First-principles data

Al2Ga3BAs6 in P3m1, (0001) plane strained biaxially by -0.8%
functional: GFN1-xTB (tight binding)
energy relative to the unstrained cell: 1.229 meV/atom
mean in-plane stress, positive in tension: -1.170 GPa

SnCuAu2 in R3m, (10-10) plane strained biaxially by -1.5%
functional: r2SCAN+D3(BJ)-ATM
remark: doubtful
energy relative to the unstrained cell: 1.319 meV/atom